Q: What does r2SCAN with HSE06 band edges give for Au2Pb on 6H-SiC(0001) (remark: this method failed its lab check)?
A: The φBn is 1.28 eV and the φBp is 1.63 eV.

Task: estimate the r2SCAN with HSE06 band edges result for the H-terminated diamond(111)–YRh5 interface (remark: this method failed its lab check).
Answer: φBn 3.32 eV and φBp 1.97 eV

Q: What does r2SCAN with HSE06 band edges give for MgPd on 6H-SiC(0001) (remark: this method failed its lab check)?
A: The φBn is 1.32 eV and the φBp is 1.59 eV.

Task: estimate the r2SCAN with HSE06 band edges result for Hf5Si3 on Si(111), with segregated Se (remark: this method failed its lab check).
Answer: φBn 0.46 eV and φBp 0.66 eV